First-principles data

According to Boltzmann equation in r²SCAN+rVV10, Y$_{2}$PbTe [P4/mmm] (temperature: 300) (remark: without scattering by electrons; metallic, and in good metals electrons carry most of the heat; the lattice part leaves out scattering by electrons, so may be too high) has an average κ$_{lat}$ (r2SCAN+vdW, 300 K) of 20.7 W/(m·K), a κ$_{lat}$ along the lowest-conductivity axis (T = 300 K, BTE, r²SCAN) of 20.41 W/(m·K) and a lattice thermal conductivity anisotropy ratio κ$_{max}$/κ$_{min}$ at 300 K (BTE, r2SCAN) of 1.04.
At the Boltzmann equation in r²SCAN+rVV10 level, LaInS$_{3}$ [Pnma] (temperature: 300) shows an average κ$_{lat}$ (r2SCAN+vdW, 300 K) of 2.2 W/(m·K), a κ$_{lat}$ along the lowest-conductivity axis (T = 300 K, BTE, r²SCAN) of 1.90 W/(m·K), a lattice thermal conductivity anisotropy ratio κ$_{max}$/κ$_{min}$ at 300 K (BTE, r2SCAN) of 1.42, a r2SCAN Boltzmann-equation mean phonon linewidth relative to frequency at 300 K of 2.85 % and a coherence fraction κ$_{C}$/(κ$_{P}$ + κ$_{C}$) at 300 K from r2SCAN BTE calculations of 11.89 %.
At the Boltzmann equation in r²SCAN+rVV10 level, ZnIn$_{2}$SnP$_{4}$ [I$\bar{4}$] (temperature: 300) shows an average κ$_{lat}$ (r2SCAN+vdW, 300 K) of 40.2 W/(m·K), a κ$_{lat}$ along the lowest-conductivity axis (T = 300 K, BTE, r²SCAN) of 38.67 W/(m·K), a lattice thermal conductivity anisotropy ratio κ$_{max}$/κ$_{min}$ at 300 K (BTE, r2SCAN) of 1.06, a r2SCAN Boltzmann-equation mean phonon linewidth relative to frequency at 300 K of 0.33 % and a coherence fraction κ$_{C}$/(κ$_{P}$ + κ$_{C}$) at 300 K from r2SCAN BTE calculations of 0.13 %.